DFT results

Calculations on the removal of one surface atom as GeBr2(g) on H-terminated Ge(110) (one H per top Ge atom) with 8.8 H per nm² replaced by Br (in-plane supercell area: 1.36 nm2) with rev-vdW-DF2//r²SCAN+rVV10 (remark: not checked against measurements; a rebuilt layer, which a real surface needn't reach; an upper bound) yield a ΔE_rem (minimum over sites found, any ligands supplied by the surface) of 1.84 eV. With RPBE//r²SCAN+rVV10, we obtain for the removal of one surface atom as SiH(g) on H-covered 4H-SiC(112̄0) (bare starting surface, 1.9 H nm⁻²) (in-plane supercell area: 1.07 nm2) (remark: not checked against measurements; an upper bound) a ΔE_rem (minimum over sites found, any ligands supplied by the surface) of 8.07 eV. With r²SCAN+rVV10, we obtain for the removal of one surface atom as SiO(g) on rearranged bare-surface C54-TiSi₂(001) with 11.5 O atoms per nm² adsorbed (in-plane supercell area: 1.57 nm2) (remark: not checked against measurements; a rebuilt layer, which a real surface needn't reach; an upper bound; r2SCAN+rVV10's magnetism here may be an artefact) a ΔE_rem (minimum over sites found, any ligands supplied by the surface) of 4.55 eV. With HSE06//r²SCAN+rVV10, we obtain for the removal of one surface atom as SiH(g) on initially bare Si0.5Ge0.5(100), with buckled dimers (p(2×2)), after adsorbing 1.6 H per nm² (1.23 nm² cell) (remark: not checked against measurements; an upper bound; one random arrangement of the alloy) a ΔE_rem (minimum over sites found, any ligands supplied by the surface) of 6.21 eV. With r²SCAN+rVV10, we obtain for the removal of one surface atom as SiI2(g) on I-covered Si(100) at 5.1 I atoms/nm², starting from the clean p(2×2) buckled-dimer surface (in-plane supercell area: 1.18 nm2) (remark: not checked against measurements; an upper bound) a ΔE_rem (minimum over sites found, any ligands supplied by the surface) of 5.45 eV. With r²SCAN+rVV10, we obtain for the removal of one surface atom as CF2(g) on diamond(100)-(2×1), with one H on each dimer atom, after replacing 15.8 H per nm² by F (1.01 nm² cell) (remark: not checked against measurements; an upper bound) a ΔE_rem (minimum over sites found, any ligands supplied by the surface) of 8.43 eV. Calculations on the removal of one surface atom as H2O(g) on surface-hydroxylated bixbyite Y₂O₃(111) (3.1 × 10¹⁴ bridging OH/cm²) after HCl uptake of 3.1 × 10¹⁴ cm⁻² (in-plane supercell area: 1.94 nm2) with RPBE//r²SCAN+rVV10 (remark: not checked against measurements; a rebuilt layer, which a real surface needn't reach; an upper bound) yield a ΔE_rem (minimum over sites found, any ligands supplied by the surface) of 0.42 eV. Calculations on the removal of one surface atom as NH3(g) on GaN(10-10), with one F on each top Ga and one H on each top N, after adsorbing 8.1 HF per nm² (0.99 nm² cell) with r²SCAN+rVV10 (remark: not checked against measurements; a rebuilt layer, which a real surface needn't reach; an upper bound) yield a ΔE_rem (minimum over sites found, any ligands supplied by the surface) of 1.95 eV. With HSE06//r²SCAN+rVV10, we obtain for the removal of one surface atom as SrF2(g) on tetragonal SrTiO₃(001) with a TiO₂ top layer, originally bare, after O-to-F substitution of 5.0 O per nm² at 2 F per replaced O (in-plane supercell area: 1.21 nm2) (remark: not checked against measurements; a rebuilt layer, which a real surface needn't reach; an upper bound; the slab may be too thin) a ΔE_rem (minimum over sites found, any ligands supplied by the surface) of 5.38 eV. With rev-vdW-DF2//r²SCAN+rVV10, we obtain for the removal of one surface atom as NF3(g) on originally bare NbN(100) in which 7.7 N per nm² were replaced by 3 F apiece (in-plane supercell area: 0.78 nm2) (remark: not checked against measurements; a rebuilt layer, which a real surface needn't reach; an upper bound; r2SCAN+rVV10's magnetism here may be an artefact; the slab may be too thin) a ΔE_rem (minimum over sites found, any ligands supplied by the surface) of 13.72 eV.